Calculated properties

1. Si dangling bond (backed by three O) with added H near the interface of nitrided SiO2 on Si0.75Ge0.25(110) strained to Si, d_int = 6.1 Å (in a-SiO2, from interface #1): hybrid DFT (HSE06) (remark: one site in one model; shallow levels aren't counted; a lower structure may be missing) thermodynamically stable charge state for all Fermi levels in the Si0.75Ge0.25 gap 0.00 e
2. interstitial H atom close to the interface of HfO2/SiO2 with Si0.75Ge0.25(001) pseudomorphically strained to Si, 0.7 Å into the amorphous SiO2 from interface 4, the lower (001) face of Si0.75Ge0.25 against SiO2, bonded to 1 O at charge +1, bonded to 1 Si at charge -1: DFT (r2SCAN) (remark: one site in one model; shallow levels aren't counted; its depth differs with its charge) thermodynamically stable charge state for all Fermi levels in the Si0.75Ge0.25 gap -1 e